Task: estimate the SevenNet-0 (machine-learned potential) result for ScInGa2O6 (R3).
Answer: bulk modulus 179 GPa

Q: What does DFT-LDA give for rhombohedral OsNbLi<sub>2</sub>Se<sub>6</sub> (R3, no. 146)?
A: The calculated band gap is 0.0 eV.

Task: estimate the GGA-PBE result for Mg3NiBi (P42/mnm).
Answer: magnetic moment 0.0 μB/atom

Q: What does DFT-LDA give for orthorhombic Ni<sub>3</sub>PtGe<sub>4</sub> (Pmc2<sub>1</sub>, no. 26) (+4.5% uniaxial strain along [100])?
A: The lattice constant a is 7.215 Å, the lattice constant b is 5.720 Å, the lattice constant c is 5.319 Å, the density is 10.01 g/cm³, the mean distance to the nearest neighbour is 2.342 Å and the shortest distance from Ge to its first shell of neighbours is 2.314 Å.